First-principles data

1. tetragonal Zn4PtPd15 in P4/mmm: r²SCAN calculated band gap 0.00 eV
2. orthorhombic CaSr3Se4 in Cmmm: GW (G0W0@r2SCAN) calculated band gap 3.96 eV
3. ZnZr4N2S in P-6m2: HSE calculated band gap 0.00 eV
4. orthorhombic PmSO4F in Pnma: HSE (remark: 4f levels left out) calculated band gap 7.83 eV
5. YCo4Si in Cmmm: r²SCAN calculated band gap 0.00 eV
6. rhombohedral MoCsCl6 in R3m: HSE calculated band gap 1.38 eV
7. monoclinic AlCs3P2 in P21/c: HSE calculated band gap 1.81 eV
8. orthorhombic Ga2CaSe2S2 in Cccm: HSE calculated band gap 3.15 eV
9. RbPuGe2Cl8 in P-1: HSE calculated band gap 3.31 eV
10. rutile ferrous fluoride in P42/mnm: GW (G0W0@r2SCAN) calculated band gap 4.08 eV
11. trigonal Hg2NaCs3F8 in P-3m1: HSE calculated band gap 4.71 eV
12. NaPu4Cl10 in I4/m: r2SCAN+U calculated band gap 0.00 eV